Within PET-MAD-S 1.6 (machine-learned potential), a nanosheet of MoS2 (biaxial in-plane strain ε = +2.4%) is found to have a strain energy of 17.23 meV atom⁻¹ and an avg. in-plane σ_2D (tension > 0) of 3.648 N/m.
Ga4AlAs5 (Imm2) ([100] axis strained uniaxially by -1.5%) was studied in SevenNet-0 (machine-learned potential), where its strain energy equals 1.268 meV atom⁻¹ and its axial stress under uniaxial loading (tensile positive) equals -1.146 GPa.
PbSiAs2 (R3m) (biaxial ε_∥ = -1.5%, (0001) plane) was studied in MACE-MPA-0+D3(BJ) (machine-learned potential), where its strain energy equals 1.418 meV atom⁻¹ and its mean in-plane normal stress in the tension-positive convention equals -0.540 GPa.
Within DFT-LDA, TaPbSe2 (P-6m2) (-2% uniaxial strain along [11-20]) (remark: doubtful) is found to have a strain energy of 3.598 meV atom⁻¹.
Within PET-OMat-S (machine-learned potential), CdMg3Sn2O8 (Imm2) (strained +2.25% in shear between [010] and [100]) is found to have a strain energy of 0.771 meV atom⁻¹ and a σ_shear of 0.852 GPa.
Within PET-OMAD-S (machine-learned potential), Ti4CN3 (R-3m) (-4.5% (0001) biaxial strain, out-of-plane dimension fixed) is found to have a strain energy of 81.76 meV atom⁻¹ and a mean in-plane normal stress in the tension-positive convention of -33.86 GPa.
Within PET-OMAD-S (machine-learned potential), GeSi7 (R3) (biaxial ε_∥ = -1.5%, (0001) plane) is found to have a strain energy of 3.099 meV atom⁻¹ and a mean in-plane normal stress in the tension-positive convention of -1.908 GPa.
Within GGA-PBEsol, SrPbTi2O6 (P4/mmm) (+2.25% (001) biaxial strain, out-of-plane dimension fixed) is found to have a strain energy of 15.64 meV atom⁻¹ and a mean in-plane normal stress in the tension-positive convention of 8.809 GPa.